DFT results

| compound | space group | system | method | result |
|---|---|---|---|---|
| Ba23Sr8CdO32 | P4/mmm | - | r2SCAN0 | theoretical VBM–CBM gap 4.43 eV |
| FeCo2Al8 | Immm | - | r²SCAN | density 4.33 g/cc; formation energy ΔEcp relative to the most competing phases 61 meV atom⁻¹; energy of cohesion 4.18 eV/atom; N(EF) 0.19 per eV per atom |
| MnFe4Si3 | Amm2 | (1 0 0)-oriented surface | the study of adsorption in BEEF-vdW (on RPBE's structures) | standard deviation σ_BEEF of the binding energy of adsorbed COOH 0.20 eV; BEEF-vdW ensemble uncertainty in the adsorption energy difference between COOH and HCOO 0.22 eV; standard deviation σ_BEEF of the binding energy of adsorbed HCOO 0.27 eV |
| KInBr3 | P-3 | - | r2SCAN+rVV10 | volume per atom 33.4 Å³/atom |